Calculated properties

PBEsol predicts that TiNb2WAl12 (Cmm2) has a near-Fermi-level density of states (DOS, window half-width ≈ 0.4 eV) of 0.220 states/eV per atom.

vdW-DF2 predicts that MoRu4Ni3 (Pmm2) has a near-Fermi-level density of states (DOS, window half-width ≈ 0.4 eV) of 1.387 states/eV per atom.

r2SCAN+D4+SOC gives neutral C at an interstitial site in MgIn2Bi (P4/mmm) (32-atom cell) a near-Fermi-level density of states (DOS, window half-width ≈ 0.4 eV) of 0.393 states/eV per atom.

r2SCAN+SOC predicts that S replacing N (next to 2 Cr) in U2CrN3 (Immm) (6.67% S) (remark: doubtful: the cells may be in different spin or electronic states, so their differences needn't come from the stated change) has a near-Fermi-level density of states (DOS, window half-width ≈ 0.4 eV) of 0.856 states/eV per atom, a net spin magnetization integrated over the cell of 17.67 μ_B, a highest spin magnetic moment among all atomic sites of 2.104 μ_B and a magnitude of the largest atomic orbital magnetic moment of 1.013 μ_B.